First-principles data

Within hybrid DFT (HSE06), P at the O position in B-Ta2O5 (C2/c, #15) (8f site, 2-fold Ta coordination, ⟨d⟩ = 1.92 Å) is found to have a minimum P–Ta interatomic distance in charge state -1 of 2.23 angstrom and an off-centre displacement of the P atom at charge -1 of 0.84 angstrom.